At the HSE06 level, a H substitutional on O in tetragonal rutile tin dioxide (defect charge of +1) shows a H–Sn interatomic distance (2 closest Sn neighbours) of 2.11 Å, a spring constant along the H–Sn axis for each of the 2 nearest Sn atoms of -0.6 eV/Å², a 3rd shortest H–Sn interatomic distance of 2.20 Å, a k_stretch(H–Sn) for the 3rd nearest Sn of -1.2 eV/Å², a d(H–O) to the closest O atom of 2.53 Å and a spring constant for stretching between hydrogen and the closest oxygen atom of 2.6 eV/Å².